GaSnF$_5$ (No. 15); r²SCAN shifted to the HSE06 gap; refractive index along the b axis at 589 nm 1.66; n(589 nm) for E ⊥ bc 1.70; refractive index along the c axis at 589 nm 1.75
HfF$_4$ (No. 14); r²SCAN shifted to the HSE06 gap; refractive index along the b axis at 589 nm 1.59; real part of the refractive index at 589 nm with the electric field 12° off the a axis 1.60; 589 nm refractive index for polarization 28° off the c-axis 1.61